First-principles data

compound; space group; system; functional; remark; result
clean TiN (100) facet; -; "reaction [C2H3O2]* + MoOCl4 → Cl* + [C2H3O2]MoOCl3* at a full inhibitor layer of acetic acid (bound by AcOH → C2H3O2* + ½ H2; 5.6 per nm²), A = 1.78 nm² per cell"; optB88-vdW//r²SCAN+rVV10; not checked against measurements; adsorbed-product state energy with respect to the isolated reactants -1.44 eV
wurtzite CoO(0001) with 5.7 bridging OH per nm² (a model of cobalt's native oxide); -; "reaction O-H* + Ru(EtCp)2 → O-Ru(EtCp)* + EtCpH (Ru(EtCp)2 = bis(ethylcyclopentadienyl)ruthenium) at a full inhibitor layer of acetylacetone (enol) (bound by Hacac + OH* → C5H7O2* + H2O; 2.8 per nm²), 1.40 nm² cell, gas at 10 Pa"; transition-state theory on HSE06-D3(BJ)//r²SCAN+rVV10; "not checked against measurements; a higher saddle may lie on the way; an unconfirmed saddle; other bonds change too; with estimated vibrations"; log10 of the rate constant from the adsorbed state in s⁻¹ at 250 °C -30.4
F interstitial in amorphous In2O3; -; fluoride site at q = -1, F–In bond lengths 2.20, 2.23 and 2.25 Å, EF at the CBM, referenced to ½F2; HISS; "a learned potential made the glass; not checked against measurements; one site in one model"; E_form, charge state -1 -3.86 eV
bare ruthenium(0001); -; "reaction Ru(dmbd)(CO)3 → Ru(dmbd)(CO)2* + CO* (Ru(dmbd)(CO)3 = tricarbonyl(2,3-dimethylbutadiene)ruthenium) at a full inhibitor layer of bis(dimethylamino)dimethylsilane (bound by SiMe2(NMe2)2 → SiC6H17N2* + ½ H2; 1.9 per nm²), less one molecule per cell,, A = 1.57 nm² per cell"; rev-vdW-DF2//r²SCAN+rVV10; not checked against measurements; "transition-state energy referenced to the reactants at infinite separation -2.95 eV; Ea from the adsorbed state 0.20 eV; adsorbed-product state energy with respect to the isolated reactants -3.20 eV"
reaction [Pb(H2O)6]²⁺ + SO4²⁻ ⇌ [Pb(SO4)(H2O)3] + 3 H2O in aqueous solution; -; ligand, in any protonation state: sulfate; PBE0-D3(BJ)/SMD//B3LYP-D4 with no outer waters; "the same calculation in ωB97M-V/SMD missed its lab check; the method's mean absolute error on like measurements is 8.8 log units"; log K for binding at 25 °C 12.3
beta-Si3N4; P6_3/m; point defect Mg_Si, charge -1, spin 1/2, about Cs symmetry, nucleus: Si with 4 N at 1.64 to 1.77 Å, 3.52 Å from the atom with the most spin, mean of 2 alike; DD-PBE0 on HSE06 geometries; the isotropic part lacks core polarization; "isotropic ²⁹Si hyperfine parameter A_iso 3.29 MHz; anisotropic ²⁹Si hyperfine constant b (A∥ = a + 2b) -0.39 MHz"
a-SiO2 with F at an areal density of 4.1 × 10¹⁴ cm⁻²; -; etch step (*O)2SiF2 + HF(g) + HF(g) → (*O)SiF3 + *OH + HF(g) (HF breaking the Si-O back bond, with a second HF as the proton's relay), Si site, starting coordination 2 F (1.56, 1.58 Å) + 2 O (1.60, 1.61 Å), rupture of the 1.61 Å bond, lateral cell area 1.45 nm²; rev-vdW-DF2//r²SCAN+rVV10; "r2SCAN+rVV10 missed its lab check on barriers; one patch of a glass that a learned potential made; one site of one small amorphous model; the surface is metastable, as it has a lower form"; "ΔE‡ measured from the separated reactants -0.03 eV; transition-state energy relative to the adsorbed products 0.73 eV"
clean (110) surface of molybdenum; -; C atom (bonded to 3 H and C) of intact adsorbed butanal, at a coverage of 0.89/nm²; r²SCAN+rVV10; -; "d(C–H) 1.09 angstrom; length of the C–C bond 1.52 angstrom; z coordinate relative to the highest non-hydrogen atom of the slab without adsorbate 4.2 angstrom"